Calculated properties

We ran r2SCAN+rVV10 on CrTi2O7 (P-1) and found that its net magnetic moment μ is 0.00 μB/atom.
We ran r2SCAN meta-GGA on Co4 Ni4 Pd1 (Cmcm, orthorhombic) and found that its elastic shear modulus is 83 GPa and its Young's modulus is 220 GPa.
When Cu5FeSc4Al2O13 (P-6m2) is calculated with r2SCAN+U, the volume per atom is 11.8 Å³/atom.
We ran PBEsol+DMFT at 600 K with a fixed double counting, paramagnetic on As3 Ca1 Fe2 P1 Sr1 (Pm, monoclinic) (double counting: fixed, bands: pbesol, kelvin: 600) and found that its DMFT spectral gap in the paramagnetic state is 0.0 eV, its DMFT mass renormalization is 1.33, its DMFT electronic specific heat coefficient per formula unit is 14.8 mJ/(mol K²), its largest long-lived local moment along one axis in paramagnetic DMFT is 0.33 μB and its highest DMFT-calculated instantaneous local moment along the quantization axis is 1.75 μB.
When ZnGa2SnO6 (P63mc) (no spin) is calculated with r2SCAN meta-GGA, the volume per atom is 11.2 Å³/atom.
When Lu2 Ni1 O5 (C2/m, monoclinic) is calculated with r2SCAN+U, the volume per atom is 11.4 Å³/atom.
When Al1 O5 Sc1 Ti1 (C2/c, monoclinic) is calculated with r2SCAN meta-GGA, the ΔHf is -3.40 eV atom⁻¹.
When Nb2Ni3P4 (Pnma) is calculated with r2SCAN+rVV10, the volume per atom is 13.3 Å³/atom.
When In4 La1 Sr1 (Imm2, orthorhombic) is calculated with r2SCAN meta-GGA, the ΔHf is -0.61 eV atom⁻¹.
We ran r2SCAN meta-GGA on CuO (copper monoxide) (P4/mbm, tetragonal) (remark: the magnetic order is undecided) and found that its net magnetic moment μ is 0.24 μB/atom.
When Ag5 O4 P1 (P-1, triclinic) is calculated with r2SCAN+rVV10, the volume per atom is 14.1 Å³/atom.
We ran r2SCAN meta-GGA on Al2TiO5 (C2/c) and found that its ρ is 4.11 g/cm^3 and its cohesive energy of the solid is 6.55 eV atom⁻¹. Experiment gives Al2TiO5 (orthorhombic, Cmcm) a density of 3.62 g/cm³.